Bis(ethylcyclopentadienyl)ruthenium adsorbed on a full inhibitor layer of butylphosphonic acid (bound by BuPO3H2 + OH* → PC4H10O3* + H2O; 4.7 per nm²), less one molecule per cell, on non-crystalline Ta2O5 with 4.7 surface OH groups per square nanometer (1.27 nm² cell) was studied in transition-state theory on r²SCAN+rVV10 (remark: not checked against measurements; one patch of a glass that a learned potential made; the reference layer relaxed to a lower form; the slab has a lower form; with estimated vibrations), where its Arrhenius activation energy of molecular desorption (250 °C) equals 0.63 eV, its log10 of the prefactor of molecular desorption in s⁻¹ (250 °C) equals 18.2, its log10 of the rate constant of molecular desorption in s⁻¹ (150 °C) equals 10.7, its log10 of the rate constant of molecular desorption in s⁻¹ (250 °C) equals 12.1 and its log10 of the rate constant of molecular desorption in s⁻¹ (350 °C) equals 13.1.
A Zn atom (neighbours O at 1.96, 2.00, 2.01 and 2.07 Å; nearest metal In at 2.95 Å; 2.26 Å from the defect) at an O vacancy holding one H (charge 0; as H on metal; the missing O was bonded to 2 In, 1 Ga and 1 Zn; nearest metals Ga at 2.1 Å, In at 2.2 Å, Zn at 2.3 Å, In at 2.3 Å and Zn at 3.3 Å) in InGaZnO4 with an amorphous structure was studied in r2SCAN meta-GGA (remark: a learned potential made the glass; the structure isn't a minimum in HSE06; it may ionize in a larger cell; this form is never the stable one in HSE06), where its net s spin on the atom (in its PAW sphere) equals 0.005 electrons, its net p spin on the atom (in its PAW sphere) equals 0.007 electrons and its net d spin on the atom (in its PAW sphere) equals 0.011 electrons.
gaseous GaMeI⁻ (singlet, anion of: iodo(methyl)gallium) was studied in ωB97X-D3(BJ), where its zero-point energy equals 0.944 eV, its lowest harmonic wavenumber equals 117 cm-1 and its highest harmonic wavenumber equals 3097 cm-1.
Within PBE0-D3(BJ)//ωB97X-D3(BJ), the ionizing electron–Sn(OH)4 collision producing Sn(OH)3 + OH⁺ + 2e in the gas phase (remark: not checked against measurements) is found to have a thermochemical threshold energy at 0 K of 16.55 eV.
The etch step H2O2(g) → H2O (near the surface, with no covalent bond to it) + O (on the site's own Si and its neighbour Si), with the surface's Si-Si (the named bond) parted (the first reaction of H2O2 near the Si-Si chain bond of (*Si)(*SiH)SiF2; once the site has reacted with 1 HF) on slab of Si(110) whose top-layer atoms are each capped with one H (1.25 nm² cell) was studied in r²SCAN+rVV10, where its change in the cell's outward dipole (at the transition state, from the surface before the step) equals 0.05 e Å and its change in the cell's outward dipole (with the products adsorbed, from the surface before the step) equals -0.01 e Å.
An oxygen vacancy defect next to a hafnium vacancy defect (Vac_O–Vac_Hf) in hafnium oxide [Pca2_1] (in its lowest form at each charge) was studied in r2SCAN meta-GGA (remark: not checked against measurements), where its lowest principal value of the elastic dipole (positive if it expands the crystal) (charge -2, Fermi level at the valence band top) equals 1.7 eV, its middle principal value of the elastic dipole (positive if it expands the crystal) (charge -2, Fermi level at the valence band top) equals 7.8 eV and its highest principal value of the elastic dipole (positive if it expands the crystal) (charge -2, Fermi level at the valence band top) equals 14.9 eV.
Within LAK on r²SCAN geometries, an In atom (neighbours O at 2.09, 2.13, 2.15 and 2.15 Å; H at 1.83 Å; nearest metal Ga at 3.25 Å; 1.83 Å from the defect) at an O vacancy holding one H (charge +1; as H on metal; the missing O was bonded to 2 In and 1 Ga; nearest metals Ga at 1.9 Å, In at 2.0 Å, In at 2.1 Å, Ga at 3.4 Å and In at 3.6 Å) in a-In-Ga-O (cation ratio In:Ga = 2:1) (remark: such values missed their lab check, which had only other elements; a learned potential made the glass) is found to have a quadrupole coupling C_Q of ¹¹⁵In of 287 MHz and a field-gradient asymmetry η of 0.12.
An N atom (bonded to 4 Ta at 2.18 to 2.32 Å and 1 Hf at 2.27 Å; in the electrode's outer plane) in a stack of monoclinic HfO2(001) sandwiched between TaN(001) electrodes was studied in r2SCAN meta-GGA (remark: one small model of the interface; the stack has a lower, rebuilt form), where its Bader charge of N (ground state) equals -1.80 e.
an unsupported w-AlN(0001) film (P6_3mc, 3 cation layers) (bare, faces named by its polarization as cut) was studied in r²SCAN+rVV10 (remark: not checked against measurements; the film left that phase as it relaxed, and what it became depends on the search), where its spacing between cation layers 1 and 2 (counted from the polarization's positive face) equals 2.128 Å and its spacing between cation layers 2 and 3 (counted from the polarization's positive face) equals 2.128 Å.
Al_In + H near the interface of amorphous HfO2 on amorphous In2O3 (3.0 Å into the amorphous In2O3 from interface 1) was studied in HSE06 hybrid DFT (remark: one site in one model), where its net spin moment (charge state +3) equals 0.00 μB.
the O-site N dopant in amorphous InGaZnO (In/Ga/Zn = 2/3/1) (at an O site originally bonded to Ga at 1.88 Å, Ga at 2.02 Å, Zn at 2.12 Å, In at 2.22 Å) was studied in HSE06 hybrid DFT (remark: a learned potential made the glass; not checked against measurements, and a related check on crystals missed; a single hole may be bound too weakly; one site in one model), where its effective correlation energy U equals 0.06 eV.
the reaction Co(iPr-amd)* + H* → Co* + HiPr-amd* on Co(0001) (HiPr-amd: N,N'-diisopropylacetamidine, iPr-amd: N,N'-diisopropylacetamidinate) was studied in rev-vdW-DF2 (remark: the saddle is only one stage's, and another may be higher; DFT didn't follow the whole path), where its Co-N distance in the transition state (breaking bond) equals 1.96 Å, its N-H distance in the transition state (forming bond) equals 1.44 Å, its magnitude of the transition state's imaginary frequency (rigid slab) equals 1196 cm-1, its net Bader charge on the adsorbate in the transition state equals -0.30 e and its zero-point correction to the forward barrier equals -0.11 eV.